First-principles data

- Ti2VCN2 (Imm2): GGA-PBEsol density of states within about 0.2 eV of the Fermi energy 0.449 states/eV per atom
- Si2CGe (Pmn21): GFN1-xTB (tight binding) density of states within about 0.2 eV of the Fermi energy 0.058 states/eV per atom
- Lu₂FeAl₃ (R3̄m): LDA density of states within about 0.2 eV of the Fermi energy 0.848 states/eV per atom, spin polarisation in the vicinity of the Fermi level -22.72 %, highest spin magnetic moment among all atomic sites 1.712 μ_B
- Cu₂CdSnO₄ (I4mm): LDA+U density of states within about 0.2 eV of the Fermi energy 0.395 states/eV per atom
- Na2MgCd (P63/mmc): r²SCAN density of states within about 0.2 eV of the Fermi energy 0.499 states/eV per atom
- LaTe₃, 2D slab: GGA-PBE density of states within about 0.2 eV of the Fermi energy 0.230 states/eV per atom
- FeS (P6₃/mmc): GGA-PBEsol density of states within about 0.2 eV of the Fermi energy 1.000 states/eV per atom, avg. Fermi velocity vF 2.795 10⁵ m/s
- Hg2MgHfSe4 (P-3m1): GGA-PBE density of states within about 0.2 eV of the Fermi energy 0.474 states/eV per atom
- Hf₃Nb₃C₄ (P3m1), at 12 GPa: SCAN density of states within about 0.2 eV of the Fermi energy 0.517 states/eV per atom
- Au₅Ag₂ (R3̄m), +1.5% biaxial strain in the (0001) plane: r2SCAN+rVV10 density of states within about 0.2 eV of the Fermi energy 0.275 states/eV per atom
- HfCoGa (P6̄2m), -4.5% biaxial strain in the (10-10) plane, other dimensions held: GGA-PBEsol density of states within about 0.2 eV of the Fermi energy 0.640 states/eV per atom, E_strained − E_unstrained 82.50 meV atom⁻¹, mean biaxial stress (tension positive) -22.10 GPa
- Ti₂TaNbW₄ (P2/m), +1.5% uniaxial strain along [100], other dimensions held: GGA-PBEsol density of states within about 0.2 eV of the Fermi energy 1.143 states/eV per atom, E_strained − E_unstrained 3.505 meV atom⁻¹, axial stress under uniaxial loading (tensile positive) 4.812 GPa